| crystal | space group | case | theory | remark | formation enthalpy [eV/atom] |
|---|---|---|---|---|---|
| Nd2ScNO3 | I4mm | - | PBEsol | - | -2.87 |
| Pd5InSb | P4/mmm | - | PET-OMAD-S (machine-learned potential) | - | -0.48 |
| Cu2BiSbS2F4 | Amm2 | - | vdW-DF3-opt1 | doubtful: it includes the strain energy of another functional's geometry | -1.37 |
| Mn2N | Pbcn | FM ordering | optPBE-vdW | - | -0.36 |
| Sr2Mg2ZnGa3Si4 | Cm | - | r2SCAN | - | -0.25 |
| ScTiMn2 | P4/mmm | - | r2SCAN-L | doubtful: it includes the strain energy of another functional's geometry | -0.10 |
| Ti2SiBiTe2 | P-4m2 | - | r2SCAN+rVV10 | - | -0.38 |
| V3CuN | Pm-3m | - | r2SCAN | - | -0.52 |
| SrGa2As2 | R-3m | - | PBEsol | - | -0.63 |
| Mg3Y2Co2 | Cmmm | - | LDA | doubtful: it includes the strain energy of another functional's geometry | -0.15 |
| Pb2GeO4 | P21/c | - | PBEsol | - | -1.43 |
| BeSnGe2As4 | I-42m | - | PBEsol | - | 0.05 |
| Ag3AuIn8 | Ibam | - | PET-MAD-S 1.6 (machine-learned potential) | - | -0.07 |
| MnPd3Ag4 | Immm | - | PBEsol | - | -0.07 |
| Sn3ZrS3Se5 | P3m1 | - | rev-vdW-DF2 | - | -0.67 |
| Nb2ZnAl3 | R-3m | - | MACE-MPA-0 (machine-learned potential) | - | -0.32 |